According to r2SCAN on HSE06 geometries, Sb on Ga's site in wurtzite GaN (space group P63mc) (charge +1, spin 1/2, about C3v symmetry, nucleus: Ga with 4 N at 1.93 to 1.96 Å, 1.96 Å from the atom with the most spin, mean of 3 alike) (remark: the isotropic part lacks core polarization; in a test radical the isotropic part was over 25% off the all-electron value) has an isotropic hyperfine parameter a(⁶⁹Ga) of -9.89 MHz and a dipolar hyperfine coupling T(⁶⁹Ga) (A∥ = A_iso + 2T) of 1.23 MHz.